Computed values

crystal  system  method  remark  result
Si(100)-(2×1), with one H on each dimer atom  etch step (*Si)2(*SiH)SiF + HF(g) → (*Si)2SiF2 + *SiH2 (HF breaking the Si-Si dimer bond; biaxially strained by -2%), 1.14 nm² cell  r2SCAN+rVV10  not checked against measurements  adsorption energy of the unreacted molecule (negative = exothermic) -0.38 eV; product energy with respect to the separated reactants -1.51 eV
α-quartz SiO2(0001) with a geminal silanol density of 9.7 × 10^14 OH/cm²  etch step (*O)SiF3 + H2O(g) → *OH + SiF3(OH)(g) (H2O breaking the last Si-O back bond; once the site has reacted with 1 HF), 1.44 nm² cell  r2SCAN+rVV10  not checked against measurements  adsorption energy of the unreacted molecule (negative = exothermic) -0.51 eV; ΔE_rxn (separated reactants → separated products) 0.20 eV; reaction energy ΔE = E(separated products) − E(separated reactants), best site found 0.15 eV; energy of the adsorbed product state with respect to the separated reactants -0.38 eV; energy of the desorbed gaseous product relative to its adsorbed state 0.58 eV